CoAuAl in P3m1; SevenNet-0 (machine-learned potential); frequency of the lowest Γ-point optical mode (negative values denote imaginary frequencies) 84.13 1/cm
LiCdGa2 in P2/m; MACE-MPA-0 (machine-learned potential); frequency of the lowest Γ-point optical mode (negative values denote imaginary frequencies) 39.26 1/cm
ordered PbHf0.5Ti0.5O3 in I4/m; PBEsol; frequency of the lowest Γ-point optical mode (negative values denote imaginary frequencies) -63.11 1/cm; mean clamped-ion dielectric constant 7.437; zero-frequency electronic refractive index (directional average) 2.727; n_e − n_o 0.018
K4CdP2 in R-3m; LDA; frequency of the lowest Γ-point optical mode (negative values denote imaginary frequencies) 51.98 1/cm